Calculated properties

| compound | symmetry | functional | formation energy [eV per atom] |
|---|---|---|---|
| Sn2GePb5 | P3m1, no. 156 | DFT (PBEsol) | 0.29 |